Crystal; Space group; Case; Theory; Remark; Result
monoclinic Cd5SSe2Te2; Cm; (010) facet, 6.6 Å film; mBEEF; -; electron affinity 4.0 eV
monoclinic Hg3Zn5SSe7; Pm; neutral missing Zn atom (VZn) (site 4 of 5), 32-atom cell, from the pure elements; DFT-HSE06; doubtful: it includes the strain energy of another functional's geometry; formation energy 4.1 eV
tetragonal La2Pd4As3P; P-4m2; neutral missing Pd atom (VPd) (site 3 of 3), 40-atom cell; optB88-vdW; -; density of states within about 0.4 eV of the Fermi level 0.404 states/eV per atom
tetragonal Mg6YTi; P4/mmm; La replacing Y (LaY), 1 in 4; DFT-PBEsol; -; "lattice constant a 6.465 Å; lattice constant c 4.360 Å; mean distance from the doped site to its 12 nearest neighbours 3.278 Å; change in volume per atom 1.295 %"
monoclinic SbSeO; C2; two-dimensional crystal, 1 layer; rev-vdW-DF2; -; ionization potential 5.1 eV
cubic NbMnIrAl; F-43m; (110) facet, 8.6 Å film; HISS; -; largest spin moment on one atom 4.342 μB
TiNiSi-type LaPdSn; -; (001) facet, 15.8 Å film; DFT-PBEsol; -; work function 3.1 eV
monoclinic VTaO4; P2/c; neutral vanadium antisite on the Ta site, 24-atom cell; DFT-PBEsol; -; "density of states within about 0.4 eV of the Fermi level 0.451 states/eV per atom; spin polarisation near the Fermi level 98.29 %; net spin moment of the cell 8 μB; largest spin moment on one atom 1.397 μB"
orthorhombic CaYNi4Si4; Cmmm; Au replacing Ni (AuNi), 1 in 12; DFT-HSE06; -; density of states within about 0.4 eV of the Fermi level 0.413 states/eV per atom
tetragonal Y2PdPtGa4Al8; I4/mmm; -; MACE-MPA-0 (machine-learned potential); -; volume 19 Å³/atom
monoclinic SnTiF6; C2/c; neutral H interstitial (H_i), 48-atom cell; r2SCAN+D3(BJ); -; "net spin moment of the cell 1 μB; largest spin moment on one atom 0.376 μB"
LaRh2CoGa4; R-3m; (11-20) surface, 4.2 Å film; DFT-r2SCAN; -; theoretical band gap 0.0 eV
monoclinic HfVS2Se2; Pm; two-dimensional crystal, 1 layer; DFT-r2SCAN; doubtful: it includes the strain energy of another functional's geometry; formation energy -1.2 eV/atom
tetragonal AuAl8; I4/mmm; (001) facet, 8.0 Å film; WC; doubtful: it includes the strain energy of another functional's geometry; surface energy 1.0 J/m2
Y5Sc3P8; R-3m; -; DFT-PBEsol; -; formation energy -1.6 eV/atom
tetragonal Sc2Pd2Sn; P4/mbm; -; SevenNet-0 (machine-learned potential); -; "shear modulus (Hill average) 22.31 GPa; Young's modulus (Hill average) 62.47 GPa; elastic constant C11 133.8 GPa; elastic constant C12 102.3 GPa; elastic constant C13 90.49 GPa; elastic constant C33 112.9 GPa"